First-principles data

Within DFT-PBE, the (001) surface plane of GeSiTi (C2/c) (8.7 Å slab) is found to have a near-Fermi-level density of states (DOS, window half-width ≈ 0.2 eV) of 0.742 states/eV per atom.
The (0001) surface plane of hcp Co (P63/mmc) (11.9 Å slab) was studied in DFT-PBEsol, where its near-Fermi-level density of states (DOS, window half-width ≈ 0.2 eV) equals 0.862 states/eV per atom, its spin polarization near the Fermi level equals -63.93 % and its maximum local spin moment equals 1.691 μB.
Within DFT-PBEsol, the (110) surface of L10 FePt (P4/mmm) (5.7 Å film) (remark: doubtful: the k-mesh, or the interpolation on it, may be too coarse) is found to have a near-Fermi-level density of states (DOS, window half-width ≈ 0.2 eV) of 1.015 states/eV per atom and a spin polarization near the Fermi level of -49.19 %.
Within DFT-PBEsol, a free-standing 2D crystal of CIY (C2/m) (number of layers: 1) is found to have a near-Fermi-level density of states (DOS, window half-width ≈ 0.2 eV) of 0.276 states/eV per atom.
Within DFT-PBEsol, the (010) surface plane of NiPtSi2Ti2 (P21/m) (3.7 Å slab) is found to have a near-Fermi-level density of states (DOS, window half-width ≈ 0.2 eV) of 0.779 states/eV per atom.
DyMn2Si2 (I4/mmm) was studied in LDA+U, where its near-Fermi-level density of states (DOS, window half-width ≈ 0.2 eV) equals 1.422 states/eV per atom, its spin polarization near the Fermi level equals -55.30 % and its maximum local spin moment equals 4.453 μB.
Within revPBE, the (11-20) surface plane of CdZn (P-6m2) (5.8 Å slab) is found to have a near-Fermi-level density of states (DOS, window half-width ≈ 0.2 eV) of 0.442 states/eV per atom.
Within DFT-r2SCAN, Si2TiZr (P21/m) is found to have a near-Fermi-level density of states (DOS, window half-width ≈ 0.2 eV) of 0.261 states/eV per atom.
The (010) surface plane of Mo3W (Cmmm) (4.4 Å slab) was studied in WC (remark: doubtful), where its near-Fermi-level density of states (DOS, window half-width ≈ 0.2 eV) equals 1.012 states/eV per atom.
Within BLYP, the (010) surface plane of P2Zr (Pnma) (3.5 Å slab) (remark: doubtful) is found to have a near-Fermi-level density of states (DOS, window half-width ≈ 0.2 eV) of 0.343 states/eV per atom.
A free-standing 2D crystal of Se2V (P-3m1) (number of layers: 1) was studied in DFT (LDA), where its near-Fermi-level density of states (DOS, window half-width ≈ 0.2 eV) equals 0.863 states/eV per atom, its maximum local spin moment equals 0.000 μB and its spin polarization near the Fermi level equals -12.21 %.
The (10-11) surface plane of corundum-type O3Ti2 (8.3 Å slab) was studied in DFT-PBEsol, where its near-Fermi-level density of states (DOS, window half-width ≈ 0.2 eV) equals 0.446 states/eV per atom.
Within DFT-r2SCAN, TiW2 (Fmmm) is found to have a near-Fermi-level density of states (DOS, window half-width ≈ 0.2 eV) of 0.904 states/eV per atom and an average Fermi velocity of 4.812 10⁵ m/s.
FeNi2Pt (Pmmm) was studied in DFT (LDA) (remark: doubtful), where its near-Fermi-level density of states (DOS, window half-width ≈ 0.2 eV) equals 1.195 states/eV per atom.
Within DFT-PBEsol, the (001) surface plane of C49 Si2Ti (Cmcm) (3.6 Å slab) is found to have a near-Fermi-level density of states (DOS, window half-width ≈ 0.2 eV) of 0.737 states/eV per atom.
The (100) surface plane of CoNi2Si6 (Immm) (3.8 Å slab) was studied in DFT-r2SCAN (remark: doubtful), where its near-Fermi-level density of states (DOS, window half-width ≈ 0.2 eV) equals 0.285 states/eV per atom.
The (0001) surface plane of hcp Mg (15.4 Å slab) was studied in rSCAN (remark: doubtful: the k-mesh, or the interpolation on it, may be too coarse), where its near-Fermi-level density of states (DOS, window half-width ≈ 0.2 eV) equals 0.416 states/eV per atom.
The (10-10) surface plane of PtSeTe (P-3m1) (17.0 Å slab) was studied in DFT-r2SCAN, where its near-Fermi-level density of states (DOS, window half-width ≈ 0.2 eV) equals 0.400 states/eV per atom.
A (10-10) slab of Hg2Na (ca. 14 Å thick, outermost mercury exchanged for indium) was studied in DFT-PBE, where its near-Fermi-level density of states (DOS, window half-width ≈ 0.2 eV) equals 0.476 states/eV per atom.
Within DFT-PBE, the (001) surface plane of B20 GeRh (P213) (4.8 Å slab) (remark: doubtful) is found to have a near-Fermi-level density of states (DOS, window half-width ≈ 0.2 eV) of 0.323 states/eV per atom.
Within DFT-r2SCAN, the (110) surface of ZrSi2 (Cmcm) (3.6 Å film) (remark: doubtful) is found to have a near-Fermi-level density of states (DOS, window half-width ≈ 0.2 eV) of 0.590 states/eV per atom.
rhombohedral Bi (R-3m) was studied in DFT-PBE (remark: doubtful), where its near-Fermi-level density of states (DOS, window half-width ≈ 0.2 eV) equals 0.059 states/eV per atom.
GeNi2Si (Pmc21) was studied in DFT-PBE, where its near-Fermi-level density of states (DOS, window half-width ≈ 0.2 eV) equals 0.301 states/eV per atom.
Within DFT-PBEsol, C4Mo3W (Imm2) is found to have a near-Fermi-level density of states (DOS, window half-width ≈ 0.2 eV) of 0.194 states/eV per atom.